Computed values

Calculations on cobalt disilicide (#191) with GFN1-xTB (tight binding) yield an energy relative to the I4/mcm phase of 269.4 meV/atom.

Calculations on SrScAg2Ga2 (#164) with SevenNet-0 (machine-learned potential) yield a volume per atom of 23.0 Å3/atom.

Calculations on SnTiSSe3 (#6) with vdW-DF2 (remark: doubtful: it includes the strain energy of another functional's geometry) yield an E_form of -0.67 eV atom⁻¹.

Calculations on PdNiSi2 (#99) with DFT-HSE06 yield a N(E) within ~0.2 eV of E_F of 0.208 states/eV per atom and a Fermi-surface average of v_F of 8.642 10⁵ m/s.